DFT results

Formula; Symmetry; System; Theory; Remark; Result; expt.
Co8Fe; I4/mmm, tetragonal; +0.8% uniaxial strain along [100]; MEAM (force field); -; V/N 11 A^3/atom; -
wolframite InO4Ta; -; +0.75% shear strain between [100] and [010]; TPSS; -; calculated minimum direct energy gap 3.994 eV; -
Al3Mn2Pt; Pmmm, orthorhombic; spins 90° spiral; HSE06 hybrid DFT; doubtful: it includes the strain energy of another functional's geometry; relative total energy (ferromagnetic start = 0) -71.52 meV per Mn atom; -
AlCuS2; R-3m, rhombohedral; -; DFT (PBEsol); -; conduction-band effective mass 0.38 m₀; AlCuS2 (I-42d): electron mass 0.12 m_e (single crystal, exciton reflectivity analysis)
MnFeIr2Co2Pb2; P-4m2; -; BEEF-vdW; -; V/N 16 A^3/atom; -
La4O7Pd; C2/m, monoclinic; -4.5% uniaxial strain along [100], other dimensions held; r2SCAN meta-GGA; -; calculated minimum direct energy gap 1.118 eV; -
Y3Lu3Al2N; Fmm2; -; r2SCAN meta-GGA; -; E_f -0.6 eV/atom; -
Ge3N8Si3; R3, rhombohedral; +1.5% uniaxial strain along [0001]; DFT (PBEsol); -; V/N 11 A^3/atom; -
C5FeS5; C2/c; -; r2SCAN+rVV10; -; E_f 0.6 eV/atom; -
Ba4Ge3O12Sn; P1, triclinic; -; HSE06 hybrid DFT; -; d_max from Ge to its first coordination shell 1.825 Å; -
3R-NbS2; R3m; at 2 GPa; r2SCAN+D3(BJ); -; V/N 19 A^3/atom; -
AlSbSe; P21/m; -; r2SCAN+D3(BJ); -; E_f -0.5 eV/atom; -
C20H16Cl4Cu4N4; P-1, triclinic; -; rVV10; -; E_f -0.2 eV/atom; -
CoNi8; I4/mmm; -; EAM (force field); -; minimum optical phonon frequency ω_min at the Γ point (imaginary modes negative) 176.0 cm-1; -
C10H9N3; P-1, triclinic; at 0.5 GPa; r2SCAN+D3(BJ); doubtful; conduction-band effective mass 8.43 m₀; -
AlC6Si5Ti12; P-62m, hexagonal; -; OFR2; doubtful: it includes the strain energy of another functional's geometry; E_f -0.9 eV/atom; -